## bare Rh(111) slab, O atom (in C4MoO4; bonded to C; O-C 1.14 Å; one of 2 alike) of reacted Mo(CO)6 (split into C4MoO4 (on Rh) and 2 × CO (on Rh)), coverage 1.01 per nm²
PBEsol ΔSCF on r2SCAN+rVV10 geometries results
remark: its lab check passed, but had no case like this; other products may be lower; a charge-transfer final state, so the main line may lie higher
core-level O 1s binding energy (from the Fermi level, calibrated to one measured line): 531.63 eV

## dissociative electron ionisation of an isolated AsHBr2 molecule into AsHBr⁺, atomic bromine and 2 outgoing electrons
CCSD(T)//ωB97X-D3(BJ) results
remark: not checked against measurements
thermochemical threshold energy at 0 K: 11.24 eV